First-principles data

Calculations on Pd5In2Ge (space group Pbam) with DFT-r2SCAN yield an electronic density of states at the Fermi level N(EF) of 0.34 per eV per atom.